DFT results

the gas-phase ion-pair formation e⁻ + AsCl2(SMe) → AsCl(SMe)⁺ + Cl⁻ + e⁻ / PBE0-D3(BJ)//ωB97X-D3(BJ) (remark: not checked against measurements) / thermochemical threshold energy at 0 K 7.28 eV
diamond (C), Ru at a substitutional site, Δμ_i = 0 for all elements, relative to the elemental phases / rev-vdW-DF2 with HSE06 band edges (remark: not converged with the cell's size; not checked against measurements) / formation energy with Fermi level in mid gap 9.25 eV / most stable charge with Fermi level in mid gap 0.00 e
Co solute at the fcc Cu Σ3 (111)[1-10] STGB (coherent twin), taking the place of copper atoms, 6.02 solute atoms per square nanometre / DFT (LDA) (remark: the solute's site lies off the boundary plane) / magnetic moment of the Co solute 1.12 μB
reaction Ti(N(CH3)2)CpN* → TiCpN* + N(CH3)2* on N/Ti-terminated TiN(100) / rev-vdW-DF2 / Ti-N distance in the transition state (breaking bond) 3.19 Å / magnitude of the transition state's imaginary frequency (rigid slab) 84 cm-1 / net Bader charge on the adsorbate in the transition state -0.76 e / zero-point correction to the forward barrier -0.06 eV
TiSi2 in #70, He_i migration, with a the shortest axis and c the longest, in the fastest direction, along [001], under 1 bar of He, as if the solution stayed dilute and no compound formed / r²SCAN+rVV10 + harmonic transition-state theory on rescaled r²SCAN geometries and vibrations (remark: not checked against measurements) / log10 of the permeability in atoms/(m s) (100 °C) -41.2 / log10 of the permeability in atoms/(m s) (400 °C) -15.5 / log10 of the permeability in atoms/(m s) (800 °C) -3.5
a-InZnO (In:Zn = 1:1), O atom (bonded to 3 In and 1 Zn; 3.91 Å from the defect) at an O vacancy (charge +2; the missing O was bonded to 1 In and 3 Zn; nearest metals Zn at 2.3 Å, Zn at 2.3 Å, Zn at 2.5 Å, In at 2.5 Å and Zn at 3.0 Å) / HSE06 on r²SCAN geometries (remark: such values missed their lab check; a learned potential made the glass) / quadrupole coupling C_Q of ¹⁷O 1.75 MHz
molecular N2 interstitial defect in a-InGaZnO4 cooled at a rate of 3 K ps⁻¹, E_F = E_CBM, with respect to N2(g) / hybrid DFT (HSE06) (remark: a learned potential made the glass; not checked against measurements; without dispersion) / standard deviation over sites beside voids of the formation energy (charge 0) 0.25 eV
Mo(110) with one threefold-site O atom per two top-layer Mo atoms (2×1 periodicity), O atom (bonded to H and C; donating an H bond to O) of intact adsorbed CF3COOH, adsorbed at an areal density of 0.89/nm² / PBEsol ΔSCF on r²SCAN+rVV10 geometries (remark: its lab check passed, but had no case like this; at best metastable, as a reacted form is lower) / core-level O 1s binding energy (from the Fermi level, calibrated to one measured line) 533.10 eV
the gas-phase dissociative ionization e⁻ + RuOI → RuI⁺ + O + 2 e⁻ / r²SCAN-D4//ωB97X-D3(BJ) (remark: not checked against measurements; a ground state's spin is unsure) / thermochemical threshold energy at 0 K 12.87 eV
one W atom on suspended single-layer h-BN with a double vacancy, in its adsorbed configuration / r²SCAN+rVV10 / Bader charge of W 1.20 e / Hirshfeld moment of W 1.64 μB / net spin moment 2 μB / shortest W-N distance 1.95 Å / shortest W-B distance 2.12 Å
a-In–Ga–Zn–O with cation ratio In:Ga:Zn = 1:3:6, O atom (neighbours Zn at 1.89 Å (which has 4 O), Zn at 1.96 Å (4 O), In at 2.05 Å (6 O)), undefected host, quenched structure no. 4 / HSE06 ΔSCF on r²SCAN geometries (remark: not checked against measurements; a learned potential made the glass) / core-level O 1s binding-energy shift (relative to its element's mean in the defect-free film) -0.59 eV
reaction of the F⁻ anion with the silicon nitride model compound Si(OH)3-NHSiH3 to break the Si–N bond under aqueous conditions, 1 further explicit water, etchant at 1 mol/L, associative path / PBE0-D3(BJ)/SMD//B3LYP-D4 (remark: this method missed its lab check; with so few waters the separated reactants lie too high, so the etchant seems too reactive) / Gibbs energy of the reactant complex relative to the separated reactants (25 °C) -17.8 kJ/mol / Gibbs energy of the first transition state relative to the separated reactants (Si-F forms, 25 °C) 10.3 kJ/mol / Gibbs energy of the first intermediate relative to the separated reactants (adduct, 25 °C) -6.6 kJ/mol / Gibbs energy of the second intermediate relative to the separated reactants (adduct, 25 °C) 34.4 kJ/mol / Gibbs energy of the product complex relative to the separated reactants (25 °C) -27.7 kJ/mol
Mo-site W in the (112)[1-10] symmetric tilt GB of MoSi2 (C11b), solute coverage of 2.44 nm⁻² / LAK + Landauer transport (remark: the same calculation in r2SCAN missed its lab check on pure metals' clean boundaries; the solute hardly binds there; the solute's site lies off the boundary plane; may not be converged; sensitive to the cell, as the crystal has few channels) / specific resistance added to the clean boundary's 0.5 fΩ m² / specific resistance 16.9 fΩ m² / mean electron reflection probability 66.2 % / Landauer conductance per area 0.03930 ×10¹⁵ S/m²
zinc-blende SiC, Si vacancy, 3C polytype, charge +1, spin 1/2, about C2v symmetry, nucleus: C with 3 Si at 1.84 to 1.85 Å, with the most spin, mean of 2 alike / hybrid DFT (HSE06) (remark: a lower, rearranged state exists; the state is in doubt; may be spin-contaminated) / principal ¹³C hyperfine value (smallest in size) 40.6 MHz / principal ¹³C hyperfine value (middle in size) 41.9 MHz / principal ¹³C hyperfine value (largest in size) 211 MHz / core-polarization part of the isotropic ¹³C hyperfine coupling -65.8 MHz
substitutional F at the O site in a-InGaZnO with In:Ga:Zn = 3:2:1, O site originally coordinated by two Ga (1.85, 1.97 Å) and two In (2.25, 2.63 Å), Fermi level at the CBM, relative to ½F2 and ½O2 / HSE06 (relaxed in HSE06) (remark: a learned potential made the glass; not checked against measurements; one site in one model) / formation energy (charge -1) 0.70 eV
pair of neutral H and Xe atoms in vacuum, lowest-energy state found, with respect to the isolated atoms / scalar-relativistic PBE0 (remark: not checked against measurements) / interaction energy (2 Å apart) 0.592 eV / interaction energy (2.2 Å apart) 0.342 eV / interaction energy (2.4 Å apart) 0.199 eV / interaction energy (2.6 Å apart) 0.115 eV / interaction energy (2.8 Å apart) 0.065 eV
gas-phase dissociative ionization e⁻ + AlMe2(OSiMe3) → AlMe2 + OSiMe3⁺ (rearranged) + 2 e⁻ / ωB97M-V//ωB97X-D3(BJ) (remark: not checked against measurements) / thermochemical threshold energy at 0 K 11.88 eV
amorphous Si3N4 with 4.3 NH2 and 4.3 NH per nm², reaction N-H* + Ru(tmm)(CO)3 → N-Ru(CO)3(tmm·H)* (Ru(tmm)(CO)3 = tricarbonyl(trimethylenemethane)ruthenium) at a full inhibitor layer of butyltrihydroxysilane (bound by Si(nBu)(OH)3 + NH2* → SiC4H11O3* + NH3; 3.4 per nm²), less one molecule per cell,, 1.16 nm² cell, gas at 10 Pa / transition-state theory on rev-vdW-DF2//r²SCAN+rVV10 (remark: not checked against measurements; its edge-sharing tetrahedra may be unusually reactive; one patch of a glass that a learned potential made; the reference layer relaxed to a lower form; the slab has a lower form; with estimated vibrations) / log10 of the rate constant of the reaction from the adsorbed state in s⁻¹ (250 °C) -6.9
a Si vacancy near the interface of pseudomorphic Si0.75Ge0.25 on Si(001), 2.0 Å into the Si from interface 1, at a site bonded to 4 Si / hybrid DFT (HSE06) (remark: one site in one model; a nearby site is lower; a lower state of another sort isn't counted; this method missed its lab check; includes rebonding) / vertical level above valence band of Si0.75Ge0.25 (charge -1 to -2) 0.97 eV / relaxation energy after the vertical transition (charge -1 to -2) 0.36 eV / vertical level above valence band of Si0.75Ge0.25 (charge -2 to -1) 0.45 eV / relaxation energy after the vertical transition (charge -2 to -1) 0.16 eV / mass-weighted displacement ΔQ between the charge states (-1/-2) 6.9 amu^½ Å
the aqueous cleavage of the Ga-O bond of Ga(OH)2(H2O)-OGa(OH)2(H2O) (a cluster model of Ga2O3) by acid hydrolysis with H3O⁺, 3 further explicit waters, etchant at 1 mol/L, hydrolysis / PBE0-D3(BJ)/SMD//B3LYP-D4 (remark: this method missed its lab check; includes the metal's uptake of water; the metal may hold too few waters; forms with a further bridge, which can be much lower, were left out) / Gibbs energy of the reactant complex relative to the separated reactants (25 °C) -13.4 kJ/mol / Gibbs energy of the transition state relative to the separated reactants (Ga-O breaks, 25 °C) 16.4 kJ/mol / Gibbs energy of the product complex relative to the separated reactants (25 °C) -11.1 kJ/mol
alpha-quartz SiO2 in P3221, Ga on Si's site, charge +1, spin 1, about C1 symmetry, nucleus: Ga with 4 O at 1.74 to 1.93 Å, part of the defect, 1.89 Å from the atom with the most spin / r²SCAN on HSE06 geometries (remark: HSE06, which gave the structure, may spread the hole too far) / quadrupole coupling eQVzz/h of ⁶⁹Ga -49.9 MHz / net spin on the atom (in its Voronoi cell) -0.015 electrons
gas-phase reaction Al(C2H5)2(MeCp) → Al(C2H5)2 + MeCp / r²SCAN+rVV10//PBE0-D3(BJ) (remark: not checked against measurements) / reaction enthalpy at 298 K 313.7 kJ/mol
the gas-phase dissociative electron attachment e⁻ + Sb(OEt)3 → Sb(OEt)2⁻ + OEt / r²SCAN-D4//ωB97X-D3(BJ) (remark: not checked against measurements; a structure keeps a stray imaginary mode) / thermochemical threshold energy at 0 K 1.89 eV
the reaction ZnF* → Zn* + F* on Ru(0001) / r²SCAN+rVV10//rev-vdW-DF2 (remark: the same calculation in rev-vdW-DF2 missed its lab check) / activation barrier from the adsorbed reactant 0.39 eV
CCHCHC on Ir(111) with 5.8 preadsorbed O atoms per nm², 1.03 nm² surface supercell / rev-vdW-DF2 (remark: this method missed its lab check on clean surfaces) / formation energy (against CH4(g) and H2(g)) 4.81 eV / change in adsorption energy from the clean surface (positive if weaker) 1.04 eV
a-In–Ga–Zn–O with cation ratio In:Ga:Zn = 4:2:3, O atom (neighbours Ga at 1.82 Å (which has 4 O), Zn at 2.06 Å (4 O), Zn at 2.06 Å (4 O), In at 2.33 Å (5 O); 3.4 Å from the defect) at an O vacancy holding one H (charge +1; as H on metal; the missing O was bonded to 3 In; nearest metals In at 2.0 Å, In at 2.5 Å, Zn at 2.8 Å, In at 2.9 Å and In at 3.3 Å) / LAK on r²SCAN geometries (remark: such values missed their lab check; a learned potential made the glass) / quadrupole coupling C_Q of ¹⁷O -2.82 MHz / field-gradient asymmetry η 0.73
CH4* dissociation to CH3* and H* on the Al/Ni-terminated NiAl(110) surface at a preadsorbed Al coverage of 12.8 nm⁻², 0.94 nm² surface supercell / optB88-vdW//rev-vdW-DF2 (remark: not checked against measurements; the surface itself rearranges) / reaction energy (each species adsorbed separately) 0.11 eV
the gas-phase reaction ScBr3 + H2O → ScBr2(OH) + HBr / r²SCAN-D4//PBE0-D3(BJ) (remark: not checked against measurements; the saddle lies below the separated products; the reactants first form a complex; the barrier from the reactants' complex may be much higher) / activation enthalpy at 298 K (one step, from separated reactants) -24.7 kJ/mol
surface-bound Sc(CH3CH(CH2)CH3)I2 on Al3Sc(111) with mixed aluminum–scandium termination / r²SCAN+rVV10//rev-vdW-DF2 (remark: the same calculation in rev-vdW-DF2 missed its lab check) / formation energy (against Sc(s), CH4(g), HI(g) and H2(g)) -3.31 eV
a-HfO2 (6.7 OH/nm²), reaction C4H12NSi* + H2 → C4H13NSi + H* at a full inhibitor layer of bis(dimethylamino)dimethylsilane (bound by SiMe2(NMe2)2 + H* → SiC4H12N* + C2H7N; 1.7 per nm²), surface cell area 1.19 nm², p = 10 Pa / transition-state theory on HSE06-D3(BJ)//r²SCAN+rVV10 (remark: r2SCAN+rVV10 missed its lab check on layers' densities and losses; from a constrained structure, not a true saddle; one patch of a glass that a learned potential made; with estimated vibrations) / log10 of the net rate per site in s⁻¹, ignoring competing reactions (150 °C) -30.1 / log10 of the net rate per site in s⁻¹, ignoring competing reactions (250 °C) -24.0 / log10 of the net rate per site in s⁻¹, ignoring competing reactions (350 °C) -19.8 / log10 of the net rate per site in s⁻¹, ignoring competing reactions (450 °C) -16.8
a-InGaO (In:Ga = 1:1), hydroxyl's O at interstitial H (charge -1; with two electrons trapped on metals) / LAK on r²SCAN geometries (remark: such values missed their lab check; a learned potential made the glass; some sites may ionize in a larger cell; some sites aren't minima in HSE06; most sites include a lasting rearrangement of the glass; most sites are probably less stable than at charge +1) / size of the quadrupole coupling C_Q of ¹⁷O (mean over the 3 sites where it's bonded to 1 In and 1 Ga) 6.34 MHz / size of the quadrupole coupling C_Q of ¹⁷O (mean over the 3 sites where it's bonded to 1 In and 2 Ga) 4.96 MHz
a-C:H (36% H) containing one added Na atom, in the +1 charge state, mean over the most stable site of each cell / DFT (r2SCAN) (remark: the glass is a bond-switching model) / Bader charge of Na 0.88 e / net spin moment 0 μB